| formula | case | method | remark | result |
|---|---|---|---|---|
| Si(110) surface with each topmost Si atom bonded to one H atom | etch step (*Si)SiF3 + HF(g) + HF(g) → *SiH + HF(g) + SiF4(g) (HF breaking the last Si-Si back bond, with a second HF as the proton's relay; once the site has reacted with 2 HF), periodic slab with a lateral area of 1.25 nm² | rev-vdW-DF2//r2SCAN+rVV10 | r2SCAN+rVV10 missed its lab check on barriers | activation barrier relative to the adsorbed reactants 1.84 eV; E(TS) − E(separated reactants) 1.25 eV |
| a-SiO<sub>2</sub> with an OH site density of 4.1 sites/nm² | reaction W(CO)6 → W(CO)5* + CO, lateral cell area: 1.45 nm² | r2SCAN+rVV10 | this method missed its lab check on barriers; one patch of a glass that a learned potential made; the slab has a lower form | activation energy from the adsorbed state 1.35 eV; apparent barrier (transition state vs. separated reactants) 0.58 eV |